{"formula": "HgBe3O4", "sg": "Pmn21", "xc": "r2SCAN+rVV10", "E_f [eV atom⁻¹]": -2.22}
{"formula": "B₁₂Be₅", "sg": "R3m, no. 160", "xc": "SCAN", "E_f [eV atom⁻¹]": 0.14}
{"formula": "OsTe₄Ti₂", "sg": "Cm, no. 8", "xc": "r2SCAN+rVV10", "E_f [eV atom⁻¹]": -0.51}
{"formula": "AlO₅Sr₂Y", "sg": "C2/m, no. 12", "xc": "r²SCAN", "E_f [eV atom⁻¹]": -3.37}
{"formula": "LaTi7O12", "sg": "P1", "xc": "r2SCAN+U", "E_f [eV atom⁻¹]": -3.20}
{"formula": "Bi2MnHfS6", "sg": "Pmn21", "xc": "r2SCAN+rVV10", "E_f [eV atom⁻¹]": -0.96}
{"formula": "CrFeN₄ScY", "sg": "Cmmm, no. 65", "xc": "r²SCAN", "E_f [eV atom⁻¹]": -1.25}
{"formula": "BeCrFeO₄", "sg": "Pnma, no. 62", "xc": "r2SCAN+U", "E_f [eV atom⁻¹]": -2.33}
{"formula": "NTa₄", "sg": "P2₁/c, no. 14", "xc": "r²SCAN", "E_f [eV atom⁻¹]": -0.62}
{"formula": "Cs3Tl2Sn4", "sg": "Immm", "xc": "r²SCAN", "E_f [eV atom⁻¹]": -0.25}
{"formula": "MnFe4N5", "sg": "Imm2", "xc": "r²SCAN", "E_f [eV atom⁻¹]": -0.21}
{"formula": "Fe₃H₂N₃", "sg": "P-1, no. 2", "xc": "r²SCAN", "E_f [eV atom⁻¹]": 0.00}
{"formula": "BiPaNpO6", "sg": "P3m1", "xc": "HSE", "E_f [eV atom⁻¹]": -3.02}
{"formula": "CoIr₂NiO₆", "sg": "R3, no. 146", "xc": "r2SCAN+U", "E_f [eV atom⁻¹]": -1.00}
{"formula": "GeSr₄Te₂", "sg": "I-42d, no. 122", "xc": "r2SCAN+rVV10", "E_f [eV atom⁻¹]": -1.41}
{"formula": "CuSc3O6", "sg": "Ia-3", "xc": "r²SCAN", "E_f [eV atom⁻¹]": -2.97}